Si_C defect near the SiO2/4H-SiC interface, polar-face model 3, 0.5 Å from interface 2 toward the 4H-SiC bulk, C face (000-1) of 4H-SiC in contact with SiO2, Si-coordinated site, CN = 4 / HSE06 (remark: one site in one model; one charge is only metastable; includes a wider rearrangement of the stack; not converged with the cell's size; this method missed its lab check; includes rebonding) / Franck–Condon level for +2 → +1 above the valence band top of 4H-SiC: 2.35 eV / structural relaxation energy after vertical charging, q = +2 to q = +1: 2.66 eV / mass-weighted atomic displacement on charge capture or emission, ΔQ (+2/+1): 15.2 amu^½ Å